First-principles data

With r²SCAN, we obtain for a Zn-on-Al substitution (Zn_Al) (next to 1 As and 3 P) in ordered AlP0.4As0.4Sb0.2 in No. 8 (1 in 15) a cell length a of 6.923 angstrom, a lattice parameter b of 3.999 angstrom, a cell parameter along the c axis of 16.75 angstrom, a mean distance between the dopant and its 4 nearest neighbours of 2.437 angstrom and a ΔV/V (per-atom volumes) of -0.548 %.